First-principles data

Formula & Symmetry & Case & Method & Remark & Surface energy per unit area [J m⁻²] \\
\hline
orthorhombic Zr5C4N & Immm & (010) facet, 9.3 Å film & HSE06 & doubtful: it includes the strain energy of another functional's geometry & 1.71 \\
monoclinic CaPtSi & P21/c & (010) facet, 5.7 Å film & PET-MAD-S 1.6 (machine-learned potential) & - & 1.07 \\
rhombohedral SrNbO3 & R-3c & (11-20) facet, 11.4 Å film & r²SCAN & - & 1.45 \\
cubic RuSn & Pm-3m & (110) facet, 18.1 Å film & PET-MAD-S 1.6+D3(BJ) (machine-learned potential) & - & 1.60 \\
trigonal Ag4CuIn & P3m1 & (11-20) facet, 4.4 Å film & PBEsol & - & 1.00 \\
Ru4Rh3Ni & P-6m2 & (11-20) surface, 4.0 Å film & r²SCAN+rVV10 & doubtful: it includes the strain energy of another functional's geometry & 3.26 \\
rhombohedral MnCo3 & R-3m & (0001) facet, 15.8 Å film & MEAM (force field) & - & 1.76 \\
TiAu2Cu & P4/mmm & (110) surface, 4.2 Å film & r²SCAN & - & 1.37 \\
tetragonal Cd2SnSiAs4 & I-4 & (100) facet, 14.9 Å film & mBEEF & doubtful: it includes the strain energy of another functional's geometry & 0.65 \\
hexagonal CaLaRh4In2 & P-6m2 & (11-20) facet, 6.8 Å film & HSE06 & doubtful: it includes the strain energy of another functional's geometry & 1.15 \\
tetragonal Ta4FeZn & P4/mcc & (101) facet, 3.9 Å film & r²SCAN & - & 2.65 \\
Sc3Te4 & C2/m & (110) surface, 3.9 Å film & r²SCAN & - & 0.51 \\
rhombohedral Ta7Rh6 & R-3m & (10-11) facet, 8.8 Å film & PET-MAD-S 1.6 (machine-learned potential) & - & 2.91 \\
La2Pd2SiAs & P-6m2 & (11-20) surface, 10.7 Å film & PBEsol & - & 1.37 \\
monoclinic NbVO5 & P21/m & (010) facet, 9.2 Å film & r²SCAN & - & 0.79 \\
tetragonal Sc2RuBi & P4/mmm & (110) facet, 4.6 Å film & HSE06 & doubtful: it includes the strain energy of another functional's geometry & 1.26 \\
Pd2Au8Al & C2/m & (100) surface, 20.7 Å film & r²SCAN & - & 1.29 \\
orthorhombic CuBiSF2 & Cmcm & (100) facet, 3.8 Å film & SevenNet-0 (machine-learned potential) & - & 0.16 \\
tetragonal Ti5CN4 & I4/mmm & (110) facet, 6.3 Å film & HSE06 & doubtful: it includes the strain energy of another functional's geometry & 1.46 \\
tetragonal HfTa4Ir5 & P4/mmm & (110) facet, 6.1 Å film & r²SCAN & - & 2.80 \\
tetragonal RuNi4 & I4/m & (110) facet, 7.9 Å film & r²SCAN+rVV10 & - & 3.06 \\
rhombohedral Au3AgZn4 & R-3m & (11-20) facet, 11.0 Å film & WC & doubtful: it includes the strain energy of another functional's geometry & 1.34 \\
tetragonal Ag2In2Sn & P4/mbm & (101) facet, 7.6 Å film & PET-MAD-S 1.6 (machine-learned potential) & - & 0.55 \\
CaPtAs & Pmc21 & (110) surface, 3.9 Å film & PBEsol & - & 0.83 \\
In4AlAs2Sb3 & Imm2 & (100) surface, 8.9 Å film & LDA & doubtful: it includes the strain energy of another functional's geometry & 0.59 \\
tetragonal SrMgIn3 & I-4m2 & (100) facet, 4.7 Å film & HISS & doubtful: it includes the strain energy of another functional's geometry & 0.70 \\
cubic Ba2HoTaO6 & Fm-3m & (110) facet, 5.9 Å film & PBEsol & - & 1.25 \\
CdTe & Pbca & (010) surface, 9.2 Å film & MACE-MPA-0 (machine-learned potential) & - & 0.09 \\
tetragonal CeRu2P2 & I4/mmm & (100) facet, 4.0 Å film & r²SCAN+SOC & doubtful: it includes the strain energy of another functional's geometry & 1.55 \\
Ag2SnSe3 & Cmc21 & (010) surface, 7.3 Å film & PBEsol & - & 0.14 \\
tetragonal HfTiGe & I4/mmm & (001) facet, 14.7 Å film & MACE-MPA-0 (machine-learned potential) & - & 1.72 \\
triclinic ZnTiO3 & P-1 & (100) facet, 9.9 Å film & TM & doubtful: it includes the strain energy of another functional's geometry & 0.58 \\